First-principles data

1. AuAg2In [I4/mmm], Mg substituting for Ag, 1 in 18: r2SCAN lattice constant a 4.096 Å, lattice constant c 8.776 Å, mean distance from the doped site to its 12 nearest neighbours 2.962 Å, change in volume per atom 0.369 %
2. Ba5Pt2In [Fmmm], indium-site zinc, 1 out of 4: r2SCAN lattice constant a 12.17 Å, lattice constant b 12.20 Å, lattice constant c 16.09 Å, mean distance from the doped site to its 10 nearest neighbours 3.768 Å, change in volume per atom -0.726 %